Computed values

bare (111)-oriented copper surface, surface Cu atom (bonded to 9 Cu, and to Br of the adsorbate; level with the adsorbate-free surface's top heavy atom; one of 4 alike) beside intact adsorbed AlBr3, adsorbed at a surface density of 1.14 × 10¹⁴ per cm² | PBEsol ΔSCF on r2SCAN+rVV10 geometries (remark: its lab check passed, but had no case like this) | Fermi-referenced Cu 2p3/2 XPS binding energy calibrated to a single measured peak 932.56 eV | EB(Cu 2p3/2) − EB(substrate Cu 2p3/2) -0.25 eV